At the r²SCAN+U level, CoCr3P4O16 (Pm, #6) shows an average electron effective mass of 27.00 m0.